[learned potential, on a structure that it relaxed and DFT didn't] Pd3Cu2Au4Sn (151) [Cmmm, orthorhombic]: adsorption energy of OH by a learned potential, on a structure that it relaxed and DFT didn't = 0.37 eV
[learned potential, on a structure that it relaxed and DFT didn't] Pt5Te8 [P-3m1], (0001) surface, slab: large: adsorption energy of OH by a learned potential, on a structure that it relaxed and DFT didn't = 0.51 eV, adsorption energy of OOH by a learned potential, on a structure that it relaxed and DFT didn't = 3.91 eV, adsorption energy of NH3 by a learned potential, on a structure that it relaxed and DFT didn't = -1.15 eV
[learned potential, on a structure that it relaxed and DFT didn't] HfZr2Au2N2 (0001) [R-3m, rhombohedral], slab: large: adsorption energy of OH by a learned potential, on a structure that it relaxed and DFT didn't = 0.50 eV
[learned potential, on a structure that it relaxed and DFT didn't] NaC6Sb3 [P-3m1], (0001) surface, slab: large: adsorption energy of OH by a learned potential, on a structure that it relaxed and DFT didn't = 1.33 eV, adsorption energy of OOH by a learned potential, on a structure that it relaxed and DFT didn't = 4.76 eV, adsorption energy of OH less that of OOH by a learned potential, on a structure that it relaxed and DFT didn't = -3.42 eV
[learned potential, on a structure that it relaxed and DFT didn't] Ti3Ta18Nb3Hg5Cd [Cm], (001) surface: adsorption energy of OH by a learned potential, on a structure that it relaxed and DFT didn't = 0.51 eV